Relaxed structures from a DFT study of interstitial O near the interface of amorphous HfO2 on monolayer MoS2

They can include metastable forms and reference structures, such as a clean host or a free molecule. Learned potentials proposed many of the starting structures, and made any amorphous part.

A periodic cell (H8Hf46Mo16O97S32, charge +1, net moment 1 μB), relaxed in HSE06+D3(BJ):
199
Lattice="12.6898 0 0 0 10.9897 0 0 0 19.6023" pbc="T T T"
S 7.671 1.43 1.545
S 1.351 6.913 1.544
S 7.673 6.92 1.533
S 10.866 6.904 1.523
S 2.938 9.684 1.549
S 9.277 9.697 1.548
S 12.465 9.681 1.521
S 1.342 1.427 1.564
S 4.498 1.433 1.566
S 10.868 1.437 1.575
S 2.921 4.166 1.583
S 6.086 4.169 1.555
S 9.284 4.158 1.56
S 12.455 4.16 1.559
S 4.493 6.937 1.577
S 6.087 9.685 1.569
Mo 10.878 8.747 3.044
Mo 2.92 0.513 3.106
Mo 6.092 0.518 3.1
Mo 9.261 0.522 3.086
Mo 12.449 0.499 3.094
Mo 1.339 3.252 3.116
Mo 4.513 3.258 3.108
Mo 7.681 3.261 3.082
Mo 10.866 3.266 3.11
Mo 2.926 6.005 3.103
Mo 6.096 6.009 3.083
Mo 9.266 6.007 3.065
Mo 12.451 6.003 3.078
Mo 1.349 8.749 3.068
Mo 4.511 8.763 3.101
Mo 7.679 8.751 3.069
S 1.323 1.409 4.636
S 4.509 1.427 4.645
S 7.676 1.438 4.628
S 10.842 1.416 4.635
S 6.107 4.185 4.625
S 9.262 4.19 4.624
S 12.447 4.194 4.639
S 1.341 6.926 4.623
S 4.521 6.926 4.63
S 7.687 6.929 4.607
S 10.847 6.925 4.585
S 9.282 9.641 4.566
S 12.455 9.638 4.59
S 2.916 9.662 4.631
S 6.109 9.668 4.635
S 2.935 4.177 4.651
H 9.044 10.123 6.67
H 11.319 7.433 6.913
H 9.055 3.375 7.14
O 2.473 2.017 7.255
O 11.909 10.649 7.288
O 12.057 2.572 7.376
H 6.3 5.412 7.416
O 12.171 7.504 7.353
O 9.159 10.785 7.358
O 6.741 6.265 7.542
Hf 10.736 1.182 7.562
O 1.57 4.745 7.627
O 3.667 6.578 7.585
O 5.314 3.857 7.805
O 4.305 9.777 7.797
O 8.988 2.793 7.911
O 1.905 9.736 7.961
Hf 3.075 0.479 8.312
O 5.149 1.07 8.259
Hf 3.581 4.709 8.265
Hf 1.036 2.839 8.371
O 10.991 5.008 8.354
O 7.547 8.987 8.441
Hf 12.661 9.265 8.397
Hf 0.086 5.807 8.567
Hf 3.288 8.179 8.577
Hf 6.571 2.57 8.661
Hf 5.966 10.219 8.823
O 1.347 7.447 9.026
O 7.492 0.658 9.249
Hf 7.18 7.074 9.228
O 1.025 1.082 9.316
O 10.66 8.787 9.34
O 9.072 6.396 9.439
Hf 9.075 10.052 9.391
O 10.457 0.687 9.462
O 5.292 8.05 9.545
O 2.937 3.211 9.597
O 7.494 4.31 9.565
Hf 9.609 4.351 9.596
O 0.535 4.278 9.91
O 3.691 5.549 10.149
O 3.16 0.155 10.317
O 0.46 9.632 10.37
O 5.943 2.505 10.532
O 12.183 6.628 10.478
O 11.095 3.178 10.61
O 3.093 8.265 10.722
O 8.355 8.488 10.822
O 5.79 10.54 10.76
Hf 10.126 7.312 10.882
O 6.504 6.18 11.044
O 8.551 2.594 11.062
Hf 1.061 7.883 11.102
Hf 1.173 0.505 11.206
Hf 10.311 1.54 11.346
Hf 4.652 6.933 11.292
O 8.863 10.887 11.326
Hf 7.091 1.032 11.441
Hf 2.935 4.001 11.449
O 10.237 5.331 11.357
Hf 6.848 4.123 11.549
Hf 12.173 4.712 11.64
O 10.881 9.305 11.698
Hf 4.06 10.191 11.855
O 1.504 5.454 11.952
O 1.797 2.292 12.093
O 12.077 0.783 12.248
O 11.687 8.356 12.203
O 4.88 4.259 12.271
O 5.223 8.578 12.471
O 2.1 10.224 12.484
Hf 8.284 9.276 12.758
O 4.582 0.633 13.019
O 8.186 4.667 13.037
O 9.321 7.394 13.016
O 1.472 7.883 13.016
O 6.854 2.411 13.055
O 3.742 6.559 13.117
O 7.138 10.843 13.19
O 9.813 1.655 13.327
O 12.298 3.609 13.36
O 12.097 6.188 13.573
O 2.773 4.029 13.671
O 9.927 9.804 13.679
Hf 1.81 6.089 13.979
Hf 1.303 2.604 14.122
Hf 11.199 0.361 14.184
O 6.002 5.959 14.173
Hf 8.53 3.007 14.287
Hf 5.015 7.754 14.329
Hf 11.004 7.894 14.301
Hf 4.638 4.461 14.435
Hf 8.029 6.271 14.395
O 7.184 8.3 14.381
Hf 1.605 9.453 14.37
Hf 5.913 0.89 14.453
O 12.249 9.555 14.584
O 1.645 0.545 14.651
O 3.57 9.144 14.821
O 4.777 2.496 15.129
Hf 11.55 4.8 15.115
O 9.931 6.143 15.196
O 0.915 4.612 15.293
O 12.42 1.791 15.353
O 10.187 3.288 15.439
O 3.448 5.837 15.446
O 1.437 7.551 15.358
O 7.769 4.518 15.503
O 7.528 1.78 15.551
O 5.724 10.31 15.683
O 10.191 0.537 15.848
O 9.879 8.694 15.963
O 2.227 2.613 16.086
O 11.928 6.782 16.173
O 5.231 7.817 16.35
O 7.82 6.928 16.497
O 5.26 4.508 16.588
Hf 7.074 8.9 16.595
O 1.638 9.7 16.626
Hf 1.257 0.746 16.706
Hf 3.899 9.535 16.841
Hf 11.203 2.134 17.038
Hf 4.209 2.486 17.088
O 11.801 4.196 17.116
Hf 10.148 7.102 17.195
Hf 0.822 7.788 17.208
O 8.074 10.527 17.212
O 3.316 0.556 17.277
Hf 1.196 4.027 17.261
Hf 7.174 5.067 17.329
O 12.068 0.14 17.426
Hf 3.782 6.017 17.425
Hf 10.244 10.222 17.414
Hf 7.718 1.554 17.527
O 1.563 5.974 17.79
O 3.052 7.938 17.783
O 5.771 1.612 17.91
O 0.483 2.271 17.972
O 3.199 4.043 18.014
O 11.61 8.416 17.986
O 7.829 3.438 18.128
O 5.645 9.412 18.144
O 9.743 1.287 18.198
O 9.121 5.661 18.278
O 8.963 8.51 18.301
O 5.63 6.072 18.505
H 5.847 10.234 18.603
H 9.451 4.879 18.726
H 5.792 6.826 19.078
H 8.807 8.362 19.235

A periodic cell (H8Hf46Mo16O97S32), relaxed in HSE06+D3(BJ):
199
Lattice="12.6898 0 0 0 10.9897 0 0 0 19.6023" pbc="T T T"
S 7.626 1.347 1.528
S 6.038 4.091 1.537
S 9.24 4.085 1.536
S 12.415 4.085 1.545
S 1.306 6.839 1.538
S 7.629 6.845 1.521
S 10.826 6.831 1.512
S 2.891 9.603 1.548
S 9.229 9.609 1.545
S 12.422 9.6 1.518
S 1.301 1.343 1.559
S 4.451 1.349 1.556
S 10.826 1.355 1.559
S 2.874 4.086 1.572
S 4.444 6.855 1.566
S 6.04 9.598 1.56
Mo 9.223 5.931 3.049
Mo 10.834 8.668 3.041
Mo 2.876 0.433 3.104
Mo 6.048 0.436 3.086
Mo 9.216 0.443 3.071
Mo 12.407 0.42 3.086
Mo 1.294 3.171 3.106
Mo 4.468 3.178 3.094
Mo 7.637 3.183 3.059
Mo 10.822 3.191 3.088
Mo 2.88 5.924 3.094
Mo 6.052 5.928 3.069
Mo 12.407 5.925 3.068
Mo 1.303 8.671 3.069
Mo 4.465 8.68 3.096
Mo 7.631 8.67 3.064
S 1.278 1.331 4.633
S 4.468 1.349 4.636
S 10.796 1.347 4.612
S 7.632 1.362 4.61
S 2.89 4.095 4.64
S 6.066 4.103 4.607
S 9.218 4.112 4.601
S 12.4 4.114 4.624
S 1.295 6.844 4.618
S 4.478 6.839 4.622
S 7.644 6.844 4.595
S 10.803 6.843 4.579
S 2.873 9.581 4.63
S 6.062 9.59 4.628
S 9.236 9.565 4.559
S 12.408 9.565 4.59
H 9.008 10.105 6.659
H 11.251 7.474 6.97
H 8.97 3.437 7.103
O 2.425 2.007 7.225
O 12.034 2.589 7.35
O 12.129 7.558 7.349
O 11.885 10.698 7.263
O 9.126 10.787 7.324
H 6.284 5.454 7.421
Hf 10.689 1.217 7.502
O 6.713 6.317 7.527
O 1.574 4.765 7.6
O 3.611 6.642 7.605
O 5.307 3.905 7.765
O 4.286 9.822 7.822
O 8.917 2.853 7.872
O 1.89 9.806 7.961
Hf 3.062 0.533 8.347
O 5.141 1.118 8.252
Hf 3.574 4.753 8.252
O 10.992 5.057 8.288
Hf 1.012 2.852 8.362
Hf 12.646 9.327 8.402
Hf 0.092 5.846 8.534
O 7.546 9.004 8.477
Hf 6.559 2.62 8.649
Hf 3.244 8.238 8.616
Hf 5.964 10.249 8.819
O 1.282 7.536 9.034
O 7.469 0.711 9.225
Hf 7.187 7.067 9.237
O 10.382 0.768 9.387
O 1.049 1.153 9.385
O 9.102 6.483 9.404
O 10.701 8.891 9.403
Hf 9.081 10.089 9.389
O 7.474 4.422 9.537
O 2.953 3.238 9.551
Hf 9.604 4.464 9.554
O 5.288 8.085 9.554
O 0.522 4.288 9.863
O 3.721 5.556 10.138
O 3.164 0.183 10.347
O 12.206 6.571 10.428
O 0.464 9.719 10.351
O 5.917 2.574 10.514
O 11.057 3.246 10.555
O 3.061 8.256 10.731
O 5.8 10.569 10.754
Hf 10.223 7.395 10.919
O 8.464 8.576 10.855
O 8.478 2.68 11.034
O 6.508 6.239 11.07
Hf 0.897 7.961 11.145
Hf 1.168 0.513 11.29
Hf 10.244 1.607 11.27
O 10.253 5.39 11.344
Hf 4.625 6.97 11.283
O 8.832 10.967 11.299
Hf 7.059 1.088 11.423
Hf 2.974 3.997 11.428
Hf 6.865 4.18 11.541
Hf 12.185 4.696 11.605
Hf 4.068 10.19 11.847
O 11.895 0.689 11.964
O 1.819 2.381 12.046
O 1.512 5.386 11.958
O 11.659 8.262 12.124
O 4.909 4.282 12.286
O 5.242 8.597 12.475
O 2.137 10.089 12.452
Hf 8.301 9.344 12.761
O 4.571 0.644 13.023
O 8.207 4.7 13.037
O 9.282 7.43 12.992
O 1.488 7.815 13.024
O 6.86 2.452 13.056
O 3.775 6.564 13.14
O 7.142 10.899 13.178
O 9.868 1.743 13.292
O 12.298 3.584 13.366
O 10.012 9.87 13.494
O 0.754 0.679 13.61
O 2.816 4.051 13.679
O 12.195 6.146 13.662
Hf 1.812 6.041 13.972
Hf 11.061 7.951 14.045
Hf 11.284 0.38 14.053
Hf 1.308 2.705 14.124
O 6.045 5.989 14.202
Hf 8.567 3.032 14.266
Hf 5.044 7.773 14.323
Hf 5.917 0.916 14.439
Hf 4.676 4.493 14.434
Hf 8.075 6.312 14.391
O 7.201 8.347 14.393
Hf 1.594 9.332 14.357
O 1.815 0.535 14.591
O 12.267 9.542 14.604
O 3.557 9.115 14.83
O 4.799 2.522 15.127
O 10.015 6.197 15.139
Hf 11.578 4.813 15.193
O 0.95 4.568 15.316
O 1.395 7.505 15.378
O 7.55 1.813 15.529
O 12.566 1.789 15.5
O 10.223 3.283 15.472
O 7.851 4.552 15.505
O 3.457 5.827 15.469
O 5.704 10.32 15.647
O 10.313 0.545 15.77
O 9.934 8.718 15.856
O 2.277 2.592 16.116
O 12.002 6.547 16.442
O 5.244 7.826 16.358
O 7.86 6.959 16.476
O 5.313 4.521 16.588
Hf 7.085 8.924 16.567
O 1.626 9.706 16.603
Hf 1.251 0.771 16.824
Hf 3.9 9.535 16.831
Hf 11.226 2.12 17.052
Hf 4.245 2.486 17.083
Hf 10.182 7.149 17.108
O 8.103 10.554 17.094
O 11.871 4.089 17.179
Hf 0.837 7.747 17.239
O 3.338 0.544 17.273
Hf 1.255 3.999 17.304
Hf 7.222 5.088 17.316
Hf 10.28 10.216 17.301
Hf 3.822 6.019 17.431
O 12.084 0.182 17.521
Hf 7.742 1.57 17.496
O 1.652 5.942 17.84
O 3.059 7.945 17.787
O 5.797 1.574 17.909
O 11.628 8.498 17.903
O 3.276 4.029 18.035
O 0.628 2.25 18.113
O 7.83 3.449 18.131
O 5.657 9.493 18.12
O 9.728 1.283 18.156
O 9.183 5.682 18.219
O 8.983 8.559 18.238
O 5.684 6.099 18.506
H 5.827 10.377 18.47
H 9.557 4.912 18.651
H 5.855 6.866 19.056
H 8.883 8.476 19.187

A periodic cell (H8Hf46Mo16O97S32), relaxed in HSE06+D3(BJ):
199
Lattice="12.6898 0 0 0 10.9897 0 0 0 19.6023" pbc="T T T"
S 7.676 1.443 1.539
S 1.354 6.928 1.544
S 7.679 6.933 1.529
S 10.872 6.918 1.52
S 2.941 9.696 1.549
S 9.282 9.71 1.541
S 12.471 9.693 1.519
S 1.348 1.44 1.561
S 4.502 1.446 1.562
S 10.873 1.451 1.569
S 2.925 4.182 1.58
S 6.09 4.182 1.55
S 9.289 4.174 1.552
S 12.46 4.175 1.555
S 4.498 6.95 1.573
S 6.091 9.698 1.566
Mo 10.882 8.761 3.042
Mo 2.925 0.527 3.104
Mo 6.097 0.532 3.095
Mo 9.267 0.535 3.079
Mo 12.454 0.513 3.09
Mo 1.343 3.265 3.112
Mo 4.517 3.272 3.104
Mo 7.686 3.275 3.075
Mo 10.871 3.28 3.105
Mo 2.93 6.02 3.101
Mo 6.101 6.022 3.079
Mo 9.272 6.022 3.062
Mo 12.455 6.016 3.076
Mo 1.352 8.764 3.071
Mo 4.516 8.775 3.1
Mo 7.684 8.765 3.064
S 1.326 1.422 4.632
S 4.515 1.441 4.641
S 10.845 1.43 4.628
S 7.682 1.451 4.622
S 2.94 4.19 4.647
S 6.112 4.198 4.62
S 9.267 4.204 4.617
S 12.451 4.205 4.636
S 1.344 6.939 4.623
S 4.527 6.938 4.63
S 7.692 6.942 4.604
S 10.853 6.939 4.585
S 2.921 9.677 4.63
S 6.115 9.683 4.631
S 9.287 9.656 4.561
S 12.456 9.656 4.593
H 9.041 10.126 6.676
H 9.046 3.391 7.036
H 11.288 7.489 6.986
O 2.502 2.023 7.191
O 11.897 10.685 7.327
O 9.144 10.804 7.346
O 12.073 2.566 7.359
O 12.161 7.577 7.379
H 6.294 5.399 7.46
Hf 10.708 1.219 7.558
O 1.588 4.748 7.598
O 6.74 6.254 7.563
O 3.626 6.617 7.587
O 9.02 2.863 7.847
O 5.319 3.884 7.787
O 4.302 9.759 7.775
O 1.9 9.729 7.942
O 11.006 5.105 8.149
O 5.116 1.087 8.242
Hf 3.59 4.737 8.247
Hf 3.066 0.471 8.255
Hf 1.065 2.834 8.335
O 7.542 9.013 8.438
Hf 0.105 5.832 8.515
Hf 12.658 9.318 8.458
Hf 3.263 8.192 8.631
Hf 6.533 2.576 8.703
Hf 5.962 10.242 8.782
O 1.316 7.48 9.068
O 7.445 0.716 9.211
Hf 7.184 7.106 9.229
O 1.163 1.062 9.257
O 9.103 6.517 9.34
O 10.371 0.75 9.445
Hf 9.621 4.53 9.413
O 10.695 8.915 9.442
Hf 9.05 10.092 9.411
O 2.916 3.259 9.568
O 7.534 4.288 9.576
O 5.28 8.042 9.55
O 0.438 4.213 9.843
O 3.705 5.564 10.121
O 3.258 0.078 10.275
O 12.163 6.54 10.386
O 0.528 9.669 10.424
O 10.876 3.256 10.486
O 5.848 2.551 10.553
O 5.873 10.419 10.736
O 3.091 8.248 10.78
O 8.42 8.542 10.837
Hf 10.199 7.394 10.918
O 6.533 6.195 11.033
Hf 1.368 0.482 11.176
O 8.326 2.569 11.227
Hf 0.895 7.85 11.172
Hf 10.063 1.637 11.277
O 10.207 5.395 11.295
Hf 4.644 6.906 11.299
O 8.735 10.941 11.313
Hf 2.941 4.021 11.446
Hf 6.878 1.037 11.556
Hf 6.86 4.152 11.574
Hf 12.117 4.662 11.57
O 12.059 1.011 11.664
Hf 4.13 10.093 11.829
O 1.465 5.444 11.906
O 1.935 2.295 12.044
O 11.647 8.215 12.121
O 4.87 4.319 12.259
O 5.287 8.525 12.51
O 2.269 10.261 12.555
O 4.885 0.638 12.809
Hf 8.232 9.292 12.762
O 0.03 0.809 12.924
O 8.23 4.675 13.048
O 9.258 7.408 12.992
O 1.494 7.898 13.034
O 3.721 6.54 13.115
O 6.765 2.504 13.173
O 9.915 1.687 13.307
O 12.306 3.581 13.297
O 7.263 10.922 13.332
O 9.97 9.811 13.472
O 2.752 4.017 13.667
O 12.19 6.144 13.652
Hf 1.762 6.055 13.968
Hf 11.063 7.923 14.047
Hf 1.269 2.516 14.084
O 6.022 5.914 14.176
Hf 11.103 0.296 14.256
Hf 8.547 3.017 14.289
Hf 4.627 4.422 14.421
Hf 8.055 6.284 14.399
Hf 4.99 7.679 14.357
O 7.17 8.302 14.411
Hf 1.617 9.45 14.394
Hf 5.929 0.907 14.52
O 12.25 9.539 14.597
O 1.766 0.511 14.739
O 3.574 9.088 14.857
O 4.716 2.449 15.131
O 10 6.184 15.127
Hf 11.57 4.777 15.168
O 0.922 4.543 15.301
O 12.443 1.733 15.412
O 3.472 5.835 15.439
O 1.393 7.513 15.372
O 10.199 3.264 15.462
O 7.835 4.52 15.513
O 7.543 1.784 15.573
O 5.696 10.31 15.711
O 10.151 0.532 15.898
O 9.912 8.733 15.914
O 2.236 2.577 16.109
O 11.987 6.549 16.397
O 5.247 7.782 16.372
O 7.844 6.923 16.485
O 5.288 4.47 16.574
Hf 7.074 8.888 16.583
Hf 1.275 0.708 16.746
O 1.645 9.655 16.657
Hf 3.895 9.499 16.867
Hf 11.233 2.087 17.086
Hf 4.204 2.439 17.108
Hf 10.174 7.114 17.106
O 11.832 4.086 17.16
Hf 0.831 7.715 17.231
O 8.066 10.504 17.235
O 3.327 0.516 17.344
Hf 1.217 3.969 17.274
Hf 7.198 5.051 17.324
Hf 3.802 5.973 17.425
Hf 10.254 10.166 17.44
O 12.061 0.113 17.458
Hf 7.748 1.539 17.548
O 1.634 5.909 17.818
O 3.068 7.893 17.805
O 5.795 1.579 17.913
O 11.616 8.441 17.946
O 0.536 2.216 18.038
O 3.241 3.994 18.036
O 9.744 1.269 18.247
O 7.827 3.43 18.154
O 9.168 5.652 18.217
O 5.652 9.385 18.16
O 8.988 8.483 18.302
O 5.655 6.053 18.513
H 9.541 4.872 18.633
H 5.859 10.227 18.578
H 5.813 6.855 19.016
H 8.856 8.263 19.225

A periodic cell (H8Hf46Mo16O97S32, charge -1, net moment 1 μB), relaxed in HSE06+D3(BJ):
199
Lattice="12.6898 0 0 0 10.9897 0 0 0 19.6023" pbc="T T T"
S 7.635 1.301 1.528
S 6.045 4.047 1.538
S 9.249 4.042 1.534
S 12.427 4.041 1.549
S 1.317 6.793 1.549
S 7.638 6.798 1.524
S 10.838 6.786 1.516
S 9.239 9.558 1.548
S 12.434 9.552 1.523
S 1.312 1.298 1.562
S 4.459 1.303 1.56
S 10.836 1.309 1.558
S 2.882 4.041 1.58
S 4.451 6.807 1.573
S 6.047 9.548 1.563
S 2.899 9.555 1.555
Mo 10.845 8.621 3.046
Mo 2.885 0.387 3.109
Mo 6.057 0.39 3.088
Mo 9.225 0.396 3.07
Mo 12.417 0.374 3.087
Mo 1.303 3.124 3.112
Mo 4.477 3.132 3.099
Mo 7.646 3.138 3.058
Mo 10.831 3.146 3.087
Mo 2.889 5.877 3.105
Mo 6.062 5.882 3.073
Mo 9.234 5.886 3.051
Mo 12.416 5.879 3.076
Mo 1.312 8.625 3.079
Mo 4.474 8.633 3.103
Mo 7.64 8.622 3.068
S 1.286 1.284 4.638
S 4.479 1.302 4.64
S 7.642 1.317 4.609
S 10.805 1.302 4.609
S 2.899 4.046 4.648
S 6.078 4.055 4.61
S 9.227 4.066 4.6
S 12.406 4.066 4.629
S 1.303 6.798 4.629
S 4.49 6.792 4.63
S 7.655 6.797 4.599
S 10.812 6.797 4.586
S 2.883 9.536 4.638
S 6.073 9.544 4.632
S 9.246 9.52 4.561
S 12.415 9.523 4.599
H 8.989 10.071 6.654
H 8.941 3.442 7.099
H 11.202 7.485 7.061
O 2.404 1.986 7.227
O 11.886 10.669 7.304
O 9.112 10.767 7.301
O 12.03 2.564 7.352
H 6.275 5.442 7.421
O 12.102 7.557 7.385
Hf 10.685 1.188 7.489
O 6.709 6.305 7.51
O 1.557 4.745 7.6
O 3.594 6.633 7.577
O 5.29 3.895 7.756
O 4.27 9.791 7.798
O 8.892 2.864 7.872
O 1.877 9.765 7.964
O 5.107 1.106 8.238
Hf 3.562 4.749 8.25
Hf 3.038 0.495 8.336
O 10.973 5.039 8.257
Hf 1.005 2.825 8.383
Hf 0.075 5.823 8.531
O 7.532 8.987 8.454
Hf 12.645 9.306 8.471
Hf 3.239 8.21 8.627
Hf 6.535 2.607 8.668
Hf 5.954 10.239 8.781
O 1.289 7.487 9.041
O 7.429 0.712 9.186
Hf 7.174 7.046 9.235
O 10.306 0.778 9.355
O 1.037 1.123 9.39
O 9.103 6.493 9.382
O 10.687 8.916 9.429
Hf 9.04 10.089 9.388
O 7.446 4.449 9.535
Hf 9.583 4.475 9.532
O 5.275 8.051 9.538
O 2.929 3.262 9.551
O 0.504 4.268 9.882
O 3.715 5.582 10.121
O 3.17 0.149 10.317
O 12.159 6.549 10.398
O 0.529 9.648 10.41
O 5.86 2.584 10.517
O 11.003 3.251 10.54
O 5.838 10.486 10.721
O 3.065 8.265 10.754
O 8.44 8.567 10.843
Hf 10.204 7.398 10.926
O 8.388 2.672 11.019
O 6.512 6.252 11.084
Hf 10.158 1.612 11.234
Hf 0.905 7.852 11.18
Hf 1.125 0.5 11.332
O 10.225 5.388 11.344
Hf 4.624 6.97 11.298
O 8.744 10.973 11.281
Hf 2.93 4.035 11.431
Hf 6.943 1.082 11.472
Hf 6.848 4.186 11.548
Hf 12.152 4.684 11.611
O 11.773 0.596 11.782
Hf 4.085 10.203 11.82
O 1.485 5.502 11.923
O 1.854 2.382 12.018
O 11.662 8.222 12.116
O 4.88 4.315 12.271
O 5.232 8.601 12.497
O 2.231 10.242 12.544
Hf 8.281 9.352 12.75
O 4.814 0.732 12.818
O 8.208 4.724 13.029
O 9.273 7.443 12.988
O 6.856 2.509 13.076
O 3.754 6.57 13.141
O 1.503 7.93 13.051
O 9.869 1.781 13.262
O 7.22 10.942 13.258
O 0.544 0.772 13.431
O 12.335 3.604 13.355
O 10.014 9.862 13.44
O 2.776 4.085 13.663
O 12.217 6.173 13.671
Hf 11.266 0.387 13.988
Hf 1.782 6.106 13.986
Hf 11.073 7.968 14.043
Hf 1.344 2.598 14.14
O 6.037 5.989 14.2
Hf 8.581 3.067 14.257
Hf 5.014 7.769 14.345
Hf 4.639 4.51 14.414
Hf 8.073 6.332 14.384
O 7.188 8.362 14.393
Hf 1.606 9.504 14.397
Hf 5.933 0.961 14.458
O 12.258 9.563 14.603
O 2.037 0.574 14.848
O 3.555 9.108 14.871
O 4.777 2.539 15.121
O 10.023 6.21 15.123
Hf 11.604 4.82 15.191
O 0.962 4.615 15.338
O 1.393 7.574 15.389
O 7.553 1.852 15.52
O 12.613 1.851 15.526
O 10.238 3.3 15.46
O 7.868 4.577 15.506
O 3.474 5.883 15.47
O 10.353 0.57 15.742
O 5.684 10.366 15.652
O 9.92 8.741 15.833
O 2.325 2.674 16.167
O 11.998 6.582 16.437
O 5.269 7.854 16.375
O 7.866 6.978 16.468
Hf 7.102 8.953 16.546
O 5.319 4.532 16.591
O 1.644 9.727 16.683
Hf 1.317 0.798 16.844
Hf 3.911 9.574 16.855
Hf 11.272 2.14 17.049
Hf 4.258 2.538 17.107
Hf 10.177 7.175 17.087
O 8.115 10.594 17.051
O 11.866 4.126 17.188
Hf 0.84 7.782 17.236
Hf 1.26 4.042 17.312
Hf 7.228 5.111 17.308
Hf 10.305 10.251 17.27
O 3.373 0.585 17.384
Hf 3.833 6.057 17.439
O 12.104 0.209 17.522
Hf 7.769 1.602 17.484
O 3.098 7.972 17.82
O 5.832 1.615 17.915
O 1.661 5.987 17.852
O 11.609 8.531 17.893
O 9.746 1.296 18.145
O 0.628 2.301 18.128
O 7.858 3.483 18.13
O 3.299 4.086 18.077
O 5.692 9.536 18.122
O 9.187 5.72 18.228
O 8.961 8.596 18.209
H 5.858 10.434 18.439
O 5.704 6.135 18.514
H 9.573 4.928 18.608
H 5.884 6.953 18.982
H 8.858 8.518 19.158
